Simulation summary

Task: estimate the DFT-PBEsol result for a (11-20) slab of CsFeGaF6 (P312, trigonal) (d_slab = 8.1 Å).
Answer: net magnetic moment μ 0.44 μ_B/atom